Simulation summary

## ordered Sr$_{0.5}$Ca$_{0.5}$UO$_{4}$ (P2/m)
LDA results
remark: doubtful: it includes the strain energy of another functional's geometry
energy of mixing from SrUO4 and CaUO4 in the R-3m structure: 6.170 meV/atom